Computed values

Formula  Space group  Case  Theory  Remark  Substitution energy [eV]
SnInO4  I-4m2  Ge substituting for Sn, 1 in 5  PET-MAD-S 1.6 (machine-learned potential)  -  0.15
Ir$_{3}$Ru  P4/mmm  gold-on-iridium substitution ($\mathrm{Au_{Ir}}$) (next to 8 Ir and 4 Ru), substitution level 1/24  HSE06  -  1.59
AlIn$_{3}$Sb$_{4}$  Cm  silicon-on-antimony substitution ($\mathrm{Si_{Sb}}$) (site 7 of 8), substitution level 1/16  r²SCAN+SOC  doubtful: it includes the strain energy of another functional's geometry  1.13
Ge$_{4}$Ir$_{3}$Pt  Pm  copper-on-iridium substitution ($\mathrm{Cu_{Ir}}$) (site 1 of 3), substitution level 1/12  GAM  -  0.77
S$_{5}$TeTi$_{3}$  P3m1  antimony-on-tellurium substitution ($\mathrm{Sb_{Te}}$), substitution level 1/4  vdW-DF-cx  doubtful: it includes the strain energy of another functional's geometry  0.73
AsGaInP  Pmm2  nitrogen-on-phosphorus substitution ($\mathrm{N_{P}}$) (next to 2 Ga and 2 In), substitution level 1/8  rMS-RPBEl  doubtful: it includes the strain energy of another functional's geometry  1.67
Ta2Se  P4/nmm  Fe substituting for Ta (14-fold site), 1 in 16  HSE06+D3(BJ)  -  1.32
CsVMo2O8  P-3  W substituting for Mo, 1 in 6  HSE06  doubtful: it includes the strain energy of another functional's geometry  -0.47
B$_{5}$N$_{4}$P  Imm2  silicon-on-nitrogen substitution ($\mathrm{Si_{N}}$) (site 2 of 2), substitution level 1/20  LDA  doubtful: it includes the strain energy of another functional's geometry  8.03
MgY2Rh3  P-3m1  Ir substituting for Rh (next to 4 Mg and 4 Y), 1 in 18  vdW-DF2  doubtful: it includes the strain energy of another functional's geometry  0.13
La$_{2}$Sn$_{2}$Sr  P4/mbm  lead-on-tin substitution ($\mathrm{Pb_{Sn}}$), substitution level 1/12  r2SCAN  -  0.16
Cu$_{4}$Ga$_{3}$PtY$_{2}$  P$\bar{4}$m2  lanthanum-on-yttrium substitution ($\mathrm{La_{Y}}$), substitution level 1/8  BEEF-vdW  doubtful: it includes the strain energy of another functional's geometry  0.00
Ag$_{2}$La$_{5}$Sn  I4/mcm  lutetium-on-lanthanum substitution ($\mathrm{Lu_{La}}$) (12-fold site), substitution level 1/20  HSE06  -  0.11
Co$_{2}$Fe$_{2}$MnNi$_{7}$  P4/mmm  aluminum-on-cobalt substitution ($\mathrm{Al_{Co}}$), substitution level 1/8  PBEsol  -  -1.12
Se$_{6}$SnTaTi  P3m1  aluminum-on-tin substitution ($\mathrm{Al_{Sn}}$), substitution level 1/4  r²SCAN+D3(BJ)  -  -1.14
GeNi$_{3}$PtSi$_{3}$  R3  palladium-on-platinum substitution ($\mathrm{Pd_{Pt}}$), substitution level 1/4  AM05  doubtful: it includes the strain energy of another functional's geometry  0.01
chalcopyrite-type zinc silicon phosphide  -  sodium-on-zinc substitution ($\mathrm{Na_{Zn}}$), substitution level 1/8  HSE06  doubtful: it includes the strain energy of another functional's geometry  2.25
Ba4In2O  I41/amd  Bi substituting for In, 1 in 8  PBEsol  -  -0.83
β′-Mg$_{9}$Si$_{5}$  -  bismuth-on-magnesium substitution ($\mathrm{Bi_{Mg}}$) (11-fold site), substitution level 1/18  PBEsol  -  1.15
BN$_{2}$Zr$_{4}$  Cmcm  fluorine-on-nitrogen substitution ($\mathrm{F_{N}}$), substitution level 1/12  optB88-vdW  doubtful: it includes the strain energy of another functional's geometry  0.18
Br$_{3}$RbTl  R$\bar{3}$  tin-on-thallium substitution ($\mathrm{Sn_{Tl}}$) (site 1 of 2), substitution level 1/6  HSE06  doubtful: it includes the strain energy of another functional's geometry  -0.37
AsNb$_{2}$P  Pc  hafnium-on-niobium substitution ($\mathrm{Hf_{Nb}}$) (next to 1 As and 5 P), substitution level 1/16  r2SCAN  doubtful: it includes the strain energy of another functional's geometry  -0.20
CdHg$_{3}$Te$_{4}$  P$\bar{4}$m2  gold-on-mercury substitution ($\mathrm{Au_{Hg}}$) (site 2 of 2), substitution level 1/12  r²SCAN+SOC  doubtful: it includes the strain energy of another functional's geometry  0.63
AgGaSTe  I2$_{1}$2$_{1}$2$_{1}$  selenium-on-tellurium substitution ($\mathrm{Se_{Te}}$), substitution level 1/8  mBEEF  doubtful: it includes the strain energy of another functional's geometry  -0.33
V3MnGa2C2  P3m1  Ti substituting for Mn, 1 in 4  r2SCAN  -  -0.96
O1-nickel dioxide  P$\bar{3}$m1  copper-on-nickel substitution ($\mathrm{Cu_{Ni}}$), substitution level 1/9  PBEsol  doubtful: it includes the strain energy of another functional's geometry  1.96
CuNb$_{4}$Si  P4/mcc  silver-on-copper substitution ($\mathrm{Ag_{Cu}}$), substitution level 1/8  HSE06  -  1.25
TiV3O8  P1  Fe substituting for V (site 1 of 3), 1 in 9  LDA  doubtful: it includes the strain energy of another functional's geometry  3.83
alpha-cobalt  P6$_{3}$/mmc  rhenium at a substitutional site ($\mathrm{Re_{Co}}$), substitution level 1/36  BEEF-vdW  doubtful: it includes the strain energy of another functional's geometry  0.87
Sc10Sn3Sb3  P31m  In substituting for Sb, 1 in 9  LDA  doubtful: it includes the strain energy of another functional's geometry  1.34
LuBi2O4At  P4/mmm  Sn substituting for Bi, 1 in 8  r2SCAN  -  0.49
gamma2-Al$_{8}$Mn$_{5}$  R3m  magnesium-on-manganese substitution ($\mathrm{Mg_{Mn}}$) (next to 6 Al and 6 Mn), substitution level 1/10  r²SCAN+rVV10  doubtful: it includes the strain energy of another functional's geometry  0.86